With HSE06, we obtain for Ta2Al3Si (Fmmm) a V/N of 20.1 Å³/atom.

With EAM (force field), we obtain for AgCu3 (Pmmm) (remark: doubtful: it relaxed to a cell whose proportions differ from the given one's by over 8%) a V/N of 13.7 Å³/atom.

With SevenNet-0 (machine-learned potential), we obtain for ordered NaInSi0.5Ge1.5O6 (P1) a V/N of 12.9 Å³/atom.

Calculations on SrB2SiS6 (P1) with PBEsol yield a V/N of 18.0 Å³/atom.